Simulation summary

| Compound | Functional | Remark | Result |
|---|---|---|---|
| the Σ21 (541)[-111] symmetric tilt grain boundary in bcc Nb | r2SCAN | not checked against measurements; may depend on the cell's size | work of separation to the crystal's plain, relaxed faces 3.83 J/m² |
| the Σ13 (431)[-111] symmetric tilt grain boundary in rock-salt MgO | r2SCAN | not checked against measurements | work of separation to the crystal's plain, relaxed faces 2.85 J/m²; work of cleaving the perfect crystal on the boundary's planes 5.31 J/m² |
| the Σ9 (5 5 11)/(1 1 13)[1-10] asymmetric tilt grain boundary in diamond-cubic Si | r2SCAN | not checked against measurements; a lower structure may exist | work of separation to the crystal's plain, relaxed faces 2.70 J/m² |
| Σ55 (756)[11-2] symmetric tilt grain boundary in bcc Ta | r2SCAN | not checked against measurements | work of separation to the crystal's plain, relaxed faces 4.42 J/m²; work of cleaving the perfect crystal on the boundary's planes 5.89 J/m² |
| (-221) twin interface in monoclinic HfO2 | r2SCAN | not checked against measurements; may depend on the cell's size | work of separation to the crystal's plain, relaxed faces 2.81 J/m² |
| Σ = 9 (11 11 -1)_1/(-1-11)_2 asymmetrical tilt boundary about [1-10] in f.c.c. aluminum | r2SCAN | not checked against measurements | work of separation to the crystal's plain, relaxed faces 1.43 J/m²; work of cleaving the perfect crystal on the boundary's planes 2.05 J/m² |
| the (20-23) twin boundary in WC-type TaN | r2SCAN | not checked against measurements; a lower structure may exist | work of separation to the crystal's plain, relaxed faces 4.17 J/m² |